We ran r²SCAN on interstitial H near the interface of Al2O3 on Ge(001) (4.6 Å into the amorphous Al2O3 from interface 1, the upper (001) face of Ge against Al2O3, bonded to 1 O at charge +1, bonded to 2 Al at charge -1) (remark: one site in one model; shallow levels aren't counted; includes a wider rearrangement of the stack) and found that its stable charge across the gap of Ge is 1 e.
We ran r2SCAN+rVV10 on the band of the bend of OH bonded to Si (mixed with the motion of the slab's own bonds; Si-O stretch of OH bonded to Si; the 2nd highest in wavenumber of 3 such; one mode per cell) at the reacting site before the step O-H* + SiMe2(NMe2)2 → O-SiMe(NMe2)2* + CH4 on amorphous SiO2 with 4.1 OH per nm² (1.5 nm² cell) (remark: not checked against measurements; one small patch, and a learned potential made the glass; less sure, as it couples to atoms that were held) and found that its infrared intensity (per cell, field normal to the surface) is 62 km/mol.
We ran rev-vdW-DF2 on the reaction Al(CH<sub>3</sub>)<sub>3</sub>* → Al(CH<sub>3</sub>)<sub>2</sub>* + CH<sub>3</sub>* on Al/Ni-terminated NiAl(110) precovered with 2.4 acac per nm² (1.64 nm² cell, acac: acetylacetonate) (remark: this method missed its lab check on clean surfaces' barriers) and found that its reverse activation barrier from the separately adsorbed products is 0.86 eV.
When aq. Br<sub>2</sub> oxidation of Zn(OH)(H<sub>2</sub>O)<sub>2</sub>-TeH (Zn-Te bond, ZnTe cluster model) (3 further explicit waters, etchant at 1 mol/L, multistep oxidation) is calculated with ωB97M-V/SMD//B3LYP-D4 (remark: this method missed its lab check; no saddle was found, so a constrained structure stands in for it; in ωB97M-V/SMD it lies below a neighboring minimum, so is no barrier from that side; includes the metal's uptake of water; the metal may hold too few waters), the Gibbs energy of the second transition state relative to the separated reactants (Br-Br breaks, 25 °C) is -86.4 kJ/mol and the Gibbs energy of the third transition state relative to the separated reactants (Te-Br forms, 25 °C) is -125.3 kJ/mol.
We ran PBEsol on HSE06 geometries on C on N's site next to Si on Al's site in wurtzite AlN in P63mc (charge +1, spin 1/2, about Cs symmetry, nucleus: Si with 3 N at 1.78 Å and 1 C at 1.82 Å, part of the defect, 1.82 Å from the atom with the most spin) and found that its net spin on the atom (in its Voronoi cell) is 0.006 electrons.
When the recoil ejection of SiF from the surface of Si<sub>0.5</sub>Ge<sub>0.5</sub>(100)-(2×1) with one H per dimer atom and 1.6 F per nm² substituted for H (kick along the outward normal to the group SiF as a whole, which has 1 Si-Si and 2 Si-Ge bonds to the surface and whose Si lies 1.55 Å below the highest atom, 1.22 nm² cell at 0 K, one trajectory after a recoil of 7.872 eV) is calculated with r2SCAN molecular dynamics, the magnetic moment within the SiF's atomic spheres (at 10.3 fs) is 0.00 μB, the magnetic moment within the SiF's atomic spheres (at 19.3 fs) is 0.00 μB, the magnetic moment within the SiF's atomic spheres (at 32.8 fs) is 0.00 μB, the magnetic moment within the SiF's atomic spheres (at 47.8 fs) is 0.00 μB, the magnetic moment within the SiF's atomic spheres (at 64.3 fs) is 0.00 μB and the magnetic moment within the SiF's atomic spheres (at 83.8 fs) is 0.00 μB.
When a Ga atom (bonded to 6 O; to 5 O without the defect; 3.88 Å from the defect) at an O vacancy holding one H (charge -1; as H on metal; the missing O was bonded to 3 In and 1 Ga; nearest metals Ga at 1.8 Å, In at 2.2 Å, In at 2.4 Å, In at 2.7 Å and Ga at 2.8 Å) in a-InGaO (In:Ga = 1:2) is calculated with LAK on r2SCAN geometries (remark: such values missed their lab check; a learned potential made the glass; metals trap two of the electrons, and in HSE06 such forms are almost never as stable as charge +1; includes a lasting rearrangement of the glass), the quadrupole coupling C_Q of ⁷¹Ga is -10.7 MHz.
We ran r2SCAN ΔSCF on a Hf atom (bonded to 4 O at 2.02 to 2.22 Å and 1 Ti at 3.09 Å; 1.8 Å from the defect's centre; 2.5 Å into the monoclinic HfO2(001) from the electrode's outer plane) at an O vacancy (0.9 Å outside the electrode's outer plane) in a stack of TiN(111)/m-HfO<sub>2</sub>(001)/TiN(111) stack (remark: atoms' shifts narrowly missed their lab check; one small model of the interface; the oxide's binding energies are probably too high) and found that its difference of the Hf 4f binding energy from that of gaseous HfF4 (the solid's counted from the Fermi level, and the gas's from the vacuum level) is -9.42 eV.